First-principles data

The band of the antisymmetric deformation of CH3 bonded to Si (6 modes per cell) at the reacting site before the step O-SiMe3* + HfCl4 → O-HfCl3* + SiMe3Cl (earlier: SiMe3(NMe2) binds at O-H and loses NMe2 as HNMe2) on α-cristobalite SiO2(101) surface with 4.9 single silanol groups per nm² (simulation cell of 1.6 nm²) was studied in DFT-PBEsol (remark: not checked against measurements; rough, from few k-points), where its sum of the two in-plane components of the infrared intensity per cell equals 6.3 km/mol.